DFT results

BaS4Sr3 (Cmmm, No. 65) by LDA => calculated bandgap energy 2.17 eV